According to PET-MAD-S 1.6 (machine-learned potential), tetragonal CaPbMo₂O₈ (space group I-4) has a mean atomic volume of 14 Å³ per atom.